A two-dimensional structure of ZrMo2Se4Te2 was studied in DFT (LDA), where its mean density of states in a window of roughly ±0.4 eV centred on EF equals 0.455 states/eV per atom. Within r²SCAN+SOC, tetragonal Sr2Rh4AgSb3 (space group P-4m2) is found to have a mean density of states in a window of roughly ±0.4 eV centred on EF of 0.610 states/eV per atom. orthorhombic CuFe2Ge2 (space group Pmma) was studied in hybrid DFT (HSE06), where its mean density of states in a window of roughly ±0.4 eV centred on EF equals 0.281 states/eV per atom, its near-EF spin polarization equals -16.33 % and its largest on-site spin moment equals 2.727 μB. Within hybrid DFT (HSE06), a neutral native Ga interstitial (Ga_{i}) in monoclinic Y4PtGa3 (space group Cm) (32-atom host supercell) is found to have a mean density of states in a window of roughly ±0.4 eV centred on EF of 0.495 states/eV per atom. tetragonal Ru5CoAl6 (space group P4/mmm) was studied in DFT (PBEsol), where its mean density of states in a window of roughly ±0.4 eV centred on EF equals 0.708 states/eV per atom. Fe substituting for Co in YCo2Si2 (space group I4/mmm) (10% Fe) was studied in hybrid DFT (HSE06), where its mean density of states in a window of roughly ±0.4 eV centred on EF equals 0.248 states/eV per atom. A neutral vacancy on the Se sublattice (V_{Se}) (3-fold site) in tetragonal Co4AgSe8 (space group I-4m2) (26-atom host supercell) was studied in DFT (PBEsol), where its mean density of states in a window of roughly ±0.4 eV centred on EF equals 0.644 states/eV per atom. Within DFT (PBEsol), cubic Cr2Rh (space group Fd-3m) is found to have a mean density of states in a window of roughly ±0.4 eV centred on EF of 0.884 states/eV per atom. Nb4NiPt (space group P4mm) was studied in HISS, where its mean density of states in a window of roughly ±0.4 eV centred on EF equals 0.648 states/eV per atom and its energy relative to the composition-weighted average of Nb2Pt and Nb2Ni in their P4/nmm forms equals -7.334 meV/atom. Ru replacing Co (Ru_{Co}) (site 4 of 7) in trigonal Co7Ni2Cu (space group P3m1) (4.76% Ru doping) was studied in r²SCAN+rVV10, where its mean density of states in a window of roughly ±0.4 eV centred on EF equals 0.764 states/eV per atom, its near-EF spin polarization equals -56.62 %, its total spin moment ms of the cell equals 41.12 μB and its largest on-site spin moment equals 1.929 μB. monoclinic Hf6TiC5N2 (space group Cm) was studied in optB88-vdW, where its mean density of states in a window of roughly ±0.4 eV centred on EF equals 0.195 states/eV per atom. hexagonal Mg3PdAl3SnGe (space group P-6) was studied in hybrid DFT (HSE06), where its mean density of states in a window of roughly ±0.4 eV centred on EF equals 0.186 states/eV per atom, its highest Γ-point phonon frequency of the simulation cell equals 306.2 cm⁻¹ and its energy relative to the composition-weighted average of Mg3PdAl3Ge2 and Mg3PdAl3Sn2 in their P-62m forms equals 8.298 meV/atom.